At the r²SCAN ΔSCF on r²SCAN+rVV10 geometries level, a surface Al atom (bonded to 5 O, and to F of the adsorbate; 3.3 Å below the adsorbate-free surface's top heavy atom) beside reacted ClF3 (split into ClFO (with O from the slab, with no bond to the surface) and 2 × F (on Al)) on non-crystalline Al2O3 carrying 7.2 OH per nm² of surface (coverage 0.90 per nm²) (remark: its lab check passed, but had no case like this; one small patch, and a learned potential made the glass; the surface is metastable, as it has a lower form; other products may be lower) shows a XPS chemical shift of Al 2p3/2 from the substrate component of -0.03 eV, an initial-state Al 2p3/2 chemical shift referenced to the substrate signal of -0.15 eV and a relaxation contribution to the Al 2p3/2 chemical shift with respect to the substrate peak of 0.12 eV.

According to PBEsol ΔSCF on r²SCAN+rVV10 geometries, a surface Al atom (bonded to 6 Ru and 3 Al, and to Ti of the adsorbate; 0.1 Å below the adsorbate-free surface's top heavy atom; one of 2 alike) beside reacted TiBr4 (split into Br3Ti (on Al and Ru) and Br (on Ru)) on pristine RuAl(110) (coverage 1.00 per nm²) (remark: its lab check passed, but had no case like this; other products may be lower) has a XPS chemical shift of Al 2p3/2 from the substrate component of 0.29 eV.

At the RPBE ΔSCF on r²SCAN+rVV10 geometries level, a surface Al atom (bonded to 6 Ni and 4 Al, and to C of the adsorbate; level with the adsorbate-free surface's top heavy atom) beside reacted CF (split into C (on Al and Ni) and F (on Al)) on pristine NiAl(110) (coverage 1.08 per nm²) (remark: its lab check passed, but had no case like this; other products may be lower) shows a XPS chemical shift of Al 2p3/2 from the substrate component of 0.15 eV.

At the r²SCAN ΔSCF on r²SCAN+rVV10 geometries level, an Al atom (bonded to F and 2 C, and to O of the surface) of intact adsorbed AlMe2F on α-cristobalite SiO2(101) with 4.9 single silanols per nm² (coverage 0.61 per nm²) (remark: not checked against measurements) shows a core-level Al 2p3/2 binding-energy shift (relative to Al bonded to F and 2 C in gaseous AlMe2F) of -1.15 eV, an initial-state part of the Al 2p3/2 shift (relative to Al bonded to F and 2 C in gaseous AlMe2F) of -0.22 eV and a final-state (screening) part of the Al 2p3/2 shift (relative to Al bonded to F and 2 C in gaseous AlMe2F) of -0.93 eV.

According to HSE06 ΔSCF on r²SCAN+rVV10 geometries, a surface Al atom (bonded to 3 N, and to Cl of the adsorbate; 0.1 Å below the adsorbate-free surface's top heavy atom) beside intact adsorbed SiMe3Cl on pristine AlN(10-10) (coverage 1.08 per nm²) (remark: its lab check passed, but had no case like this; at best metastable, as a reacted form is lower) has a XPS chemical shift of Al 2p3/2 from the substrate component of 0.75 eV.

At the RPBE ΔSCF on r²SCAN+rVV10 geometries level, an Al atom (bonded to 3 H and N) of gaseous trihydrido(trimethylamine)aluminium (AlH3(NMe3)) (isolated molecule) (remark: its lab check passed, but lacked some of these elements) shows a shift in Al 2p3/2 core ionisation energy relative to aluminum attached to 3 Cl in AlCl3 gas of -3.94 eV.